Calculated properties

a-SiO₂ (4.1 OH/nm²), band of the Ru-C stretch of CH bonded to two C and Ru (the lower in wavenumber of 2 such; one mode per cell) at the reacting site before the step O-H* + O-Ru(EtCp)* → (O)2Ru* + EtCpH (earlier: Ru(EtCp)(dmpd) binds at O-H and loses dmpd as Hdmpd; dmpd = 2,4-dimethylpentadienyl), 1.5 nm² cell; r²SCAN+rVV10 (remark: not checked against measurements; one small patch, and a learned potential made the glass); IR intensity per cell from the dynamic dipole normal to the surface: 0.2 km/mol
β-Si₃N₄(0001) with 6.0 NH₂/nm² and 6.0 NH/nm², band of the symmetric Si-Cl stretch of Cl bonded to Si (mixed with the skeletal bend at Si bonded to C, two Cl and N; one mode per cell) at the reacting site after the step N-H* + Si(nPr)Cl3 → N-Si(nPr)Cl2* + HCl, 1.5 nm² cell; rev-vdW-DF2 (remark: not checked against measurements; the product may have lower forms; less sure, as it couples to atoms that were held); IR intensity per cell from the dynamic dipole normal to the surface: 9.1 km/mol
H–Si(100)(2×1) with one Si–H bond per dimer atom, band of the antisymmetric C-H stretch of CH3 bonded to C (the higher in wavenumber of 2 such; 4 modes per cell) at the reacting site after the step Si-H* + Ir(acac)3 → Si-Ir(acac)2* + Hacac, 1.2 nm² cell; rev-vdW-DF2 (remark: not checked against measurements; the product may have lower forms); IR intensity per cell from the dynamic dipole normal to the surface: 2.7 km/mol
clean Mo(110) surface, band of the antisymmetric C-H stretch of CH3 bonded to C (2 modes per cell) at the reacting site after the step EtSH → SEt* + H* (EtSH dissociates at a bond to H), 1.1 nm² cell; DFT (PBEsol) (remark: not checked against measurements; the product may have lower forms); IR intensity per cell from the dynamic dipole normal to the surface: 3.4 km/mol
a-InGaZnO₄ (6.9 OH/nm²), band of the antisymmetric N-C stretch of CH2 bonded to C and N (mixed with the rock of CH3 bonded to C; one mode per cell) at the reacting site before the step O-SiH2(NEt2)* + H2O → O-SiH2(OH)* + HNEt2 (earlier: SiH2(NEt2)2 binds at O-H and loses NEt2 as HNEt2), 1.2 nm² cell; DFT (PBEsol) (remark: not checked against measurements; one small patch, and a learned potential made the glass); IR intensity per cell from the dynamic dipole normal to the surface: 1.1 km/mol
hydroxylated α-Al2O3(0001), with 5.1 terminal OH and 5.1 bridging OH per nm², band of the antisymmetric Al-O stretch of OH bonded to three Al (mixed with the bend of OH bonded to Al; motion of the slab's own bonds; 9 modes per cell), 1.4 nm² cell; rev-vdW-DF2 (remark: not checked against measurements); IR intensity per cell from the dynamic dipole normal to the surface: 2.0 km/mol